Calculated properties

Compound & Symmetry & Case & Theory & Remark & Result \\
\hline
MgO & Fm-3m & Hf on Mg's site, net spin 1 μB at charge +1 and 2 μB at charge 0 & HISS & this method missed its lab check & trap level Et − Ev (+/0) 7.11 eV; trap depth Ec − Et (+/0) 0.70 eV \\
Rh atom dissolved interstitially in amorphous HfAl₂O₅ & - & ground-state site in each structural model, averaged over models & DD-PBE0 on r²SCAN geometries & not checked against measurements; a learned potential made the glass & trap level Et − Ev (3+/2+) 2.44 eV; trap level Et − Ev (2+/+) 3.11 eV; trap level Et − Ev (+/0) 4.48 eV; trap level Et − Ev (0/-) 4.84 eV \\
α-Bi₂Te₃ & - & Sr replacing Bi & r²SCAN+rVV10 with HSE06 band edges + a hydrogenic model with r²SCAN's band mass & spin-orbit coupling matters here, and is left out; this method missed its lab check & trap level Et − Ev (0/-) 0.00 eV; trap depth Ec − Et (0/-) 0.84 eV \\
zinc-blende GaAs & - & Cu replacing Ga complexed with N replacing As, ground-state structure at each charge state q & DD-r²SCAN & - & trap level Et − Ev (-/2-) 0.53 eV; pressure derivative of the (-1/-2) level position above the valence-band maximum 5 meV/GPa; ∂(E_CBM − ε(-1/-2))/∂P 109 meV/GPa \\
oxygen interstitial (O_i) in amorphous In-Ga oxide with In:Ga = 1:5 & - & site hosting a peroxo group at defect charge 0, one O having Ga neighbors at 2.00 and 2.02 Å, its partner Ga at 1.86 Å and In at 2.52 Å & HISS & a learned potential made the glass; not checked against measurements, and a related check on crystals missed; a single hole may be bound too weakly; one site in one model; includes a lasting rearrangement of the glass & trap level Et − Ev (-/2-) 1.78 eV \\
bromellite (BeO) & - & Er replacing Be & G0W0 from r²SCAN + r²SCAN relaxation energies & the host's gap may be too narrow; the carriers may be the host's own; not converged with the cell's size; not checked against measurements; 4f levels left out & trap level Et − Ev (+/0) 8.81 eV \\
Si2N2O & Cmc21 & Cr on Si's site, net spin 2 μB at charge 0 and 3 μB at charge -1 & DD-r²SCAN & - & trap level Et − Ev (0/-) 3.73 eV; trap depth Ec − Et (0/-) 4.32 eV \\
monoclinic ZrO₂ & P2₁/c, No. 14 & N interstitial, μ_tot(q = -1) = 0 μB, μ_tot(q = -2) = 1 μB & DD-r²SCAN & one charge is never the lowest (negative U) & trap level Et − Ev (-/2-) 4.80 eV; trap depth Ec − Et (-/2-) 1.21 eV \\
In_Si defect in a free-standing WSi₂N₄ monolayer & - & - & DFT-HSE06 & an unsure charge correction; such values missed their lab check & trap level Et − Ev (-/2-) 2.72 eV; trap depth Ec − Et (-/2-) -0.09 eV; CTL (-1/-2) w.r.t. vacuum -2.76 eV \\
inverse spinel SnZn₂O₄ & P4₁22, No. 91 & Mo interstitial & r²SCAN with HSE06 band edges & a lower state may be missing; less sure for a partly filled d or f shell; an unsure finite-size correction; a charge may not be stable; the host's gap may be too narrow & trap level Et − Ev (6+/5+) 0.98 eV; trap depth Ec − Et (6+/5+) 2.29 eV \\
β-Si₃N₄ & P6₃/m, No. 176 & Ti replacing Si complexed with a H interstitial, net magnetization 1 μB (q = -2), 0 μB (q = -3), metastable geometry for q = -2 & DFT-HSE06 & the pair isn't bound at some charges & trap level Et − Ev (2-/3-) 5.32 eV; trap depth Ec − Et (2-/3-) 0.44 eV \\
Ir atom dissolved interstitially in amorphous SrTiO₃ & - & ground-state site in each structural model, averaged over models & DD-PBE0 on r²SCAN geometries & not checked against measurements; a learned potential made the glass & trap level Et − Ev (3+/2+) 2.64 eV; trap level Et − Ev (2+/+) 2.74 eV; trap level Et − Ev (+/-) 3.88 eV \\
an adatom of F on the Se face on free-standing monolayer WSSe (Janus 2H) & - & - & DFT-HSE06 & a charge is only barely stable; such values missed their lab check & trap level Et − Ev (+/0) 0.06 eV; trap depth Ec − Et (+/0) 2.18 eV; CTL (+1/0) w.r.t. vacuum -5.76 eV \\
an extra Rh atom in amorphous SiO2 of ordinary density, built by bond switching & - & mean over cells' lowest sites & PBEsol on r²SCAN geometries & not checked against measurements; the glass is a bond-switching model; inside a band & trap level Et − Ev (3+/2+) -1.41 eV \\
rutile GeO2 & P42/mnm & interstitial Ti & HSE06 + a hydrogenic model with r²SCAN's band mass & a lower state may be missing; less sure for a partly filled d or f shell; the host's gap may be too narrow; this method missed its lab check & trap level Et − Ev (2+/+) 3.69 eV; trap depth Ec − Et (2+/+) 0.09 eV; trap level Et − Ev (+/0) 3.75 eV; trap depth Ec − Et (+/0) 0.02 eV \\
ZrSiO4 & I41/amd & P on Si's site next to Y on Zr's site, in its lowest form at each charge & HSEsol & the pair may not be bound; its two charges lie on unlike sites or axes; not checked against measurements & trap level Et − Ev (0/2-) 5.99 eV; pressure derivative of the (0/-2) level position above the valence-band maximum 23 meV/GPa; ∂(E_CBM − ε(0/-2))/∂P 3 meV/GPa \\
zinc-blende BAs & - & Fe replacing B, μ_tot(q = 0) = 5 μB, μ_tot(q = -1) = 4 μB & HISS & the spin is unsure; this method missed its lab check & trap level Et − Ev (0/-) 0.53 eV; trap depth Ec − Et (0/-) 1.62 eV \\
orthorhombic ordered Mg₀.₅Zn₀.₅O & Pmc2₁, No. 26 & As replacing Mg, atomically ordered alloy & DD-RSH-CAM & the host's gap may be too wide & trap level Et − Ev (3+/+) 3.48 eV; trap depth Ec − Et (3+/+) 2.25 eV \\
Ir atom dissolved interstitially in amorphous Zn₂SiO₄ & - & ground-state site in each structural model, averaged over models & DFT-r2SCAN & not checked against measurements; a learned potential made the glass & trap level Et − Ev (3+/2+) 0.79 eV; trap level Et − Ev (2+/+) 1.40 eV; trap level Et − Ev (+/-) 2.38 eV \\
cubic ordered Ga₀.₇₅Al₀.₂₅P & P4̄3m, No. 215 & Cu replacing Al, atomically ordered alloy & DFT-HSE06 & less sure for a partly filled d or f shell; this method missed its lab check & trap level Et − Ev (0/-) 0.49 eV; trap depth Ec − Et (0/-) 1.79 eV; trap level Et − Ev (-/2-) 1.01 eV; trap depth Ec − Et (-/2-) 1.28 eV \\
N adatom on a freestanding 1T-phase HfSe₂ monolayer & - & - & rev-vdW-DF2 & the same atoms are lower as another defect; such values missed their lab check & trap level Et − Ev (+/0) 0.00 eV; trap depth Ec − Et (+/0) 0.57 eV; CTL (+1/0) w.r.t. vacuum -5.70 eV \\
diamond cubic Si & Fd-3m & S on Si's site next to S on Si's site, net spin 1 μB at charge +1 and 0 μB at charge 0 & HISS & depends on the cell's size; this method missed its lab check & trap level Et − Ev (+/0) 1.32 eV; trap depth Ec − Et (+/0) 0.10 eV \\
hexagonal CdSe & - & Ir replacing Cd & DD-RSH-CAM & spin-orbit coupling matters here, and is left out; less sure for a partly filled d or f shell & trap level Et − Ev (+/0) 0.72 eV; trap depth Ec − Et (+/0) 1.39 eV \\
orthorhombic Sb2Se3 & Pnma & P on Se's site, on the 4c site with 3 Sb neighbours at a mean 2.87 Å & DD-RSH-CAM & this method missed its lab check & trap level Et − Ev (+/-) 0.61 eV; trap depth Ec − Et (+/-) 0.76 eV \\
2H-MoSe₂ & - & Fe interstitial & DFT-HSE06 & a lower state may be missing; less sure for a partly filled d or f shell; this method missed its lab check & trap level Et − Ev (2+/+) 0.47 eV; trap depth Ec − Et (2+/+) 0.94 eV \\
α-quartz SiO2 & P3221 & Au on Si's site, in its lowest form at each charge & DFT-HSE06 & not checked against measurements & trap level Et − Ev (+/0) 0.75 eV \\
Mn_Mo with adjacent adsorbed H in monolayer 2H-MoTe₂ without substrate & - & - & rev-vdW-DF2 & the same atoms are lower as another defect; such values missed their lab check & trap level Et − Ev (-/2-) 1.76 eV; trap depth Ec − Et (-/2-) -0.65 eV; CTL (-1/-2) w.r.t. vacuum -3.32 eV \\
ordered Hf₀.₅Zr₀.₅O₂ & P2₁, No. 4 & Se replacing O, ordered alloy, 2a site coordinated by 2 Zr, 1 Hf and 1 O at an average distance of 2.21 Å & DFT-HSE06 & the host's gap may be too narrow & trap level Et − Ev (4+/2+) 1.36 eV; trap depth Ec − Et (4+/2+) 4.38 eV; trap level Et − Ev (2+/0) 2.12 eV; trap depth Ec − Et (2+/0) 3.62 eV \\
cubic ordered Ga₀.₂₅Al₀.₇₅P & P4̄3m, No. 215 & Sb replacing Ga, atomically ordered alloy & DD-RSH-CAM & a charge may not be stable & trap level Et − Ev (0/-) 2.40 eV; trap depth Ec − Et (0/-) 0.07 eV \\
hexagonal GaN & - & Ge replacing Ga complexed with the N self-interstitial, μ_tot(q = +1) = 1 μB, μ_tot(q = 0) = 0 μB & DFT-HSE06 & - & trap level Et − Ev (+/0) 1.81 eV; trap depth Ec − Et (+/0) 1.40 eV \\
wurtzite AlN & P63mc & O on N's site next to Ti on Al's site, in its lowest form at each charge & DD-r²SCAN & not checked against measurements & trap level Et − Ev (+/0) 4.46 eV; pressure derivative of the (+1/0) level position above the valence-band maximum 14 meV/GPa; ∂(E_CBM − ε(+1/0))/∂P 30 meV/GPa \\
C & Fd-3m & In on C's site, net spin 1 μB at charge 0 and 0 μB at charge -1 & DFT-HSE06 & - & trap level Et − Ev (0/-) 1.62 eV; trap depth Ec − Et (0/-) 3.67 eV \\